Calculated properties

tetragonal Al4 Ga3 Sr1 (P4/mmm, #123) by PBEsol → average DOS within approximately ±0.2 eV of the Fermi level 0.243 states/eV per atom, G_VRH 36.96 GPa, Young's modulus (Voigt–Reuss–Hill average) 92.67 GPa, elastic constant C11 99.91 GPa, elastic constant C12 34.21 GPa, elastic constant C13 45.24 GPa
tetragonal Ag1 In1 Zr2 (P4/mmm, #123) by WC → heat of formation -0.25 eV atom⁻¹
Hf3Sc2Zn (P4/mmm) by HSE06 → calculated bandgap energy 0.00 eV
tetragonal Ag1 Cl2 Rb1 (P4/nmm, #129) by PBEsol → total (electronic + ionic) dielectric constant 13.3
Ca2IrSi (Amm2) by PBEsol → lowest zone-center optical phonon frequency (negative if imaginary) 89.17 cm⁻¹, total EPC strength λ 0.379, electron mean free path at 300 K 6.729 nm
orthorhombic In1 Sb1 Se3 (Cmc21, #36), +3% uniaxial strain along [100] by r2SCAN+D3(BJ) → lowest zone-center optical phonon frequency (negative if imaginary) 37.76 cm⁻¹
Ba2SbZnN (P4/mmm) by r2SCAN → G_VRH 26.27 GPa, Young's modulus (Voigt–Reuss–Hill average) 65.57 GPa, elastic constant C11 86.93 GPa, elastic constant C12 13.91 GPa, elastic constant C13 23.14 GPa, elastic constant C33 98.16 GPa
tetragonal Cd2 Hg2 S5 Zn1 (I-4m2, #119), -1% biaxial strain in the (001) plane by HSE06 → calculated bandgap energy 1.47 eV
ZrTa3Si4Te4 (I4mm) by SCAN+rVV10 → heat of formation -0.46 eV atom⁻¹
hexagonal Ca1 H6 Lu1 Na1 (P-6, #174), -0.5% biaxial strain in the (0001) plane by r2SCAN → total (electronic + ionic) dielectric constant 11.6
tetragonal K2 Na2 S1 Se1 (P4mm, #99) by PBEsol → elastic-constant Debye temperature TD 257.4 K
RbIrS2 (R3m) by HISS → calculated minimum direct band gap 3.076 eV